{"formula": "NbAs", "sg": "I4_1md, #109", "case": "freestanding 0.59-nm-thick (001)-oriented thin film, thickness: 4 atomic layers, termination: asymmetric (Nb on top), top-side adsorbate: ordered Cl at 8.3 atoms/nm², temperature: 300 K, transport axis: in-plane <100> with the higher conductance", "xc": "PBEsol on rescaled r²SCAN geometries", "remark": "not checked against measurements", "ballistic conductance per width [G₀/nm]": 5.41, "ballistic conductance per cross-sectional area [×10¹⁵ S/m²]": 0.718, "ratio to the bulk's ballistic conductance per area": 13.2, "ratio to the bulk's conductivity (at the same constant relaxation time)": 9.13, "ratio to the clean film's ballistic conductance (along the same crystal direction)": 1.36}
{"formula": "RhAl", "sg": "Pm-3m, #221", "case": "freestanding 1.12-nm-thick (111)-oriented thin film, 13-atomic-layer slab, Al termination on both surfaces, 300 K, current ∥ [1-21]", "xc": "DFT-r2SCAN", "remark": "not checked against measurements", "ballistic conductance per width [G₀/nm]": 8.40, "ballistic conductance per cross-sectional area [×10¹⁵ S/m²]": 0.583, "ratio to the bulk's ballistic conductance per area": 1.37, "ratio to the bulk's conductivity (at the same constant relaxation time)": 0.953}